Simulation summary

SrMg in No. 221 by r²SCAN → room-temperature resistivity 18.3 uOhm cm
Nb4CN2 in I-4m2 by PBEsol → room-temperature resistivity 37.4 uOhm cm
ScNiSi in No. 189 by PBEsol → room-temperature resistivity 25.7 uOhm cm
HfIr₇ in No. 225 by PBEsol → room-temperature resistivity 8.7 uOhm cm
TaHfW₃ in No. 107 by r²SCAN → room-temperature resistivity 12.1 uOhm cm
Sc₂Te in No. 194 by PBEsol (remark: doubtful) → room-temperature resistivity 121.4 uOhm cm
LaAu₂ZnAl₂ in No. 164 by PBEsol → room-temperature resistivity 37.4 uOhm cm
ZrNb₂Si₆ in No. 21 by PBEsol → room-temperature resistivity 15.9 uOhm cm
ordered W₀.₁₂₅Mo₀.₈₇₅ in No. 65 by PBEsol → room-temperature resistivity 5.6 uOhm cm
TaTiW₃ in No. 107 by r²SCAN → room-temperature resistivity 12.7 uOhm cm
W₃TiC₄ in No. 35 by r²SCAN → room-temperature resistivity 49.2 uOhm cm
AuCuGa4 in P4/mmm by r²SCAN → room-temperature resistivity 10.7 uOhm cm